Computed values

Formula & Symmetry & Method & Remark & Result \\
\hline
Li₃FeIn₂O₆ & C2/m & HSE06 hybrid DFT & - & largest site-resolved magnetic moment 4.06 Bohr magnetons; magnetization 0.00 T; energy of the lowest non-ferromagnetic order relative to the ferromagnetic state -2 meV per magnetic atom \\
Cs₂AgMnCl₆ & I4/mmm & HSE06 hybrid DFT & the magnetic order is undecided & largest site-resolved magnetic moment 4.26 Bohr magnetons; magnetization 0.00 T \\
Ti₂Cu₃ & P4/nmm & DFT (PBEsol) & the magnetic order is undecided & largest site-resolved magnetic moment 0.26 Bohr magnetons; magnetization 0.00 T; spin polarization ratio at the Fermi energy (absolute value) 0.00 %; energy of the lowest non-ferromagnetic order relative to the ferromagnetic state -2 meV per magnetic atom \\
MnGe₂Se₄ & Pnma & r2SCANh & - & largest site-resolved magnetic moment 4.50 Bohr magnetons; magnetization 0.00 T \\